Calculated properties

[LC-ωPBE-D3(BJ)/SMD//B3LYP-D4] oxidation of the Si–Ge bond in the SiGe cluster model SiHF2-GeH3 by HO2⁻ in water, 3 more waters included explicitly, 1 mol dm⁻³ etchant, oxidation proceeds stepwise (remark: this method missed its lab check): Gibbs energy of the reactant complex relative to the separated reactants (25 °C) = 23.8 kJ/mol, Gibbs energy of the intermediate relative to the separated reactants (adduct, 25 °C) = -45.0 kJ/mol, Gibbs energy of the second transition state relative to the separated reactants (Ge-O forms, Si-Ge breaks, O-O breaks and H transfer, 25 °C) = 11.5 kJ/mol, Gibbs energy of the product complex relative to the separated reactants (25 °C) = -511.2 kJ/mol